ordered InSb₀.₂₅As₀.₇₅ (P4̄3m, No. 215); PET-OMat-S (machine-learned potential); shear modulus (Hill average) 23.02 GPa; Young's modulus (Hill average) 59.03 GPa; elastic constant C11 65.10 GPa; elastic constant C12 35.13 GPa; elastic constant C44 30.70 GPa; Poisson's ratio (Hill average) 0.282
α-Zr (P6₃/mmc, No. 194), +1% uniaxial deformation along [112̄0]; EAM (force field); energy relative to the unstrained cell 0.689 meV/atom; uniaxial stress, positive in tension 0.953 GPa
SnO (Pmn2₁, No. 31), ε_biax = -3% in the (010) plane; rVV10; electron effective mass 0.31 electron masses
ordered Cd₀.₂₅Hg₀.₇₅S₀.₂₅Te₀.₇₅ (Pmm2, No. 25), +2.25% uniaxial deformation along [100]; Stillinger-Weber (force field) (remark: without LO-TO splitting); highest zone-center phonon 323 cm⁻¹
P-AuBr; PBE0@PBE; calculated smallest direct gap 3.155 eV
PbSiGe₂ (P4̄m2, No. 115), lattice fixed to that of SnSiGe₂; DFT (PBEsol); mean distance to the nearest neighbour 2.473 Å; mean distance from the Pb site to its 4 nearest neighbours 2.635 Å
PbZrSr₂O₆ (I4/m, No. 87); r2SCAN meta-GGA (remark: doubtful: it includes the strain energy of another functional's geometry); formation energy -2.79 eV per atom
FeRuCTe, two-dimensional crystal; DFT (PBE); magnetic moment 0.35 μB per atom